Mo at the Σ3 (112)[1-10] symmetric tilt grain boundary in fcc Rh, substituting on the most compressed Rh site, one solute atom per 0.71 nm²
functional: r²SCAN
remark: this method missed its lab check
segregation energy relative to a substitutional site in bulk Rh (negative = favorable segregation): 0.06 eV